{"formula": "wurtzite CdS", "sg": "P63mc", "case": "+1% uniaxial strain along [1-100]", "xc": "DFT (r2SCAN)", "hole mass (harmonic mean over directions) [m_e]": 0.438, "energy relative to the unstrained cell [meV/atom]": 0.328, "uniaxial stress, positive in tension [GPa]": 0.489, "experiment": "unstrained CdS (wurtzite, P63mc): hole mass 0.8 m_e"}
{"formula": "trigonal B2GaNP2", "sg": "P3m1, No. 156", "xc": "DFT (LDA)", "hole mass (harmonic mean over directions) [m_e]": 0.379}
{"formula": "monoclinic Al3As6BGa2", "sg": "Cm, No. 8", "xc": "EV93", "hole mass (harmonic mean over directions) [m_e]": 0.207}
{"formula": "monoclinic tellurium(IV) oxide", "sg": "C2/c, No. 15", "case": "sheared by +1.5% between the [100] and [010] axes", "xc": "r2SCAN+D3(BJ)", "hole mass (harmonic mean over directions) [m_e]": 0.986, "energy relative to the unstrained cell [meV/atom]": 0.215, "shear stress [GPa]": 0.271}
{"formula": "orthorhombic BaSeSr3Te3", "sg": "Amm2, No. 38", "case": "+1% biaxial strain parallel to (010)", "xc": "DFT (LDA)", "hole mass (harmonic mean over directions) [m_e]": 0.374}
{"formula": "monoclinic FPS3", "sg": "Pc, No. 7", "xc": "DFT (r2SCAN)", "hole mass (harmonic mean over directions) [m_e]": 1.468}
{"formula": "rhombohedral sodium scandium telluride (NaScTe2)", "sg": "R-3m, No. 166", "xc": "DFT (PBEsol)", "hole mass (harmonic mean over directions) [m_e]": 0.259, "shear modulus (Hill average) [GPa]": 20.98, "Young's modulus (Hill average) [GPa]": 52.50, "elastic constant C11 [GPa]": 72.15, "elastic constant C12 [GPa]": 19.87}
{"formula": "trigonal calcium lead iodide (Ca2PbI6)", "sg": "P-31m, No. 162", "xc": "r2SCAN+D3(BJ)", "hole mass (harmonic mean over directions) [m_e]": 1.479, "shear modulus (Hill average) [GPa]": 7.28, "Young's modulus (Hill average) [GPa]": 18.44, "elastic constant C11 [GPa]": 30.72, "elastic constant C12 [GPa]": 8.67}
{"formula": "monoclinic strontium orthovanadate", "sg": "C2, No. 5", "case": "-0.8% biaxial strain parallel to (001)", "xc": "SOGGA11", "remark": "doubtful", "hole mass (harmonic mean over directions) [m_e]": 2.851}
{"formula": "trigonal lanthanum hafnium niobium oxide (LaHfNbO6)", "sg": "P312, No. 149", "xc": "DFT (PBEsol)", "remark": "doubtful", "hole mass (harmonic mean over directions) [m_e]": 1.878}
{"formula": "tetragonal MgPb2SeTe2", "sg": "I4/mmm, No. 139", "xc": "DFT (PBEsol)", "remark": "doubtful", "hole mass (harmonic mean over directions) [m_e]": 0.125}
{"formula": "orthorhombic aluminum orthoarsenate", "sg": "Cmcm, No. 63", "xc": "DFT (LDA)", "remark": "doubtful", "hole mass (harmonic mean over directions) [m_e]": 2.704}